When monoclinic CsPuO4 (P21/c) is calculated with r2SCAN, the energy of formation is -2.42 eV/atom.
We ran r2SCAN on orthorhombic DyPdGa2 (Cmcm) (remark: metallic, and in good metals electrons carry most of the heat) and found that its bulk over shear modulus is 1.97, its longitudinal sound speed is 4.43 km/s, its transverse sound speed is 2.43 km/s, its mean sound speed is 2.71 km/s, its Debye temperature is 307 K and its minimum lattice thermal conductivity is 0.75 W/(m K).
When hexagonal MgTi4SnC2 (P-6m2) is calculated with r2SCAN, the plasma frequency is 3.32 eV, the rms Fermi velocity is 4.29 ×10⁵ m/s, the resistivity times mean free path is 19.8 ×10⁻¹⁶ Ω m², the lowest plasma frequency is 1.41 eV, the highest plasma frequency is 3.94 eV and the resistivity times mean free path along best axis is 14.2 ×10⁻¹⁶ Ω m².
When hexagonal CuZn5 (P-62m) is calculated with r2SCAN, the absorption of a small sphere in water (400 to 700 nm) is 6.6 μm²/μm³ and the absorption of a small sphere in water (700 to 1350 nm) is 5.1 μm²/μm³.